Formula & Space group & System & Functional & Ionization potential [eV] \\
\hline
MgZn$_{2}$N$_{2}$(0001) slab & No. 164 & - & r2SCAN & 3.58 \\
InGaN$_{2}$(110) slab & No. 26 & - & r2SCAN & 5.38 \\
Pb$_{2}$CdTeO$_{6}$(100) slab & No. 15 & - & r2SCAN & 5.54 \\
K$_{2}$Cu$_{2}$ThS$_{4}$(001) slab & No. 12 & - & r2SCAN+rVV10 & 1.97 \\
Y$_{2}$MoO$_{3}$(SeO$_{3}$)$_{3}$(001) slab & No. 2 & - & r2SCAN+rVV10 & 7.37 \\
As2S3 & P21/c & (010) surface & r2SCAN+rVV10 & 6.02 \\
SbSiSe(001) slab & No. 52 & - & r2SCAN+rVV10 & 5.57 \\
orthorhombic MgSiN$_{2}$(100) slab & No. 33 & - & r2SCAN+rVV10 & 4.95 \\